Simulation summary

Formula  System  Theory  Remark  Net Pt growth per cycle (400 °C) [atoms/nm²]
thermal atomic layer deposition of Pt on Pt(111) from PtF6 and N2H4, with PtF6 dosed first  doses: 10 Pa for 2 s then 100 Pa for 10 s, with 5 s purges  a mean-field microkinetic model on rev-vdW-DF2 (worse than guessing on published processes)  this model missed its lab check; etching; that may be false, as this functional puts deposition too far uphill  -0.90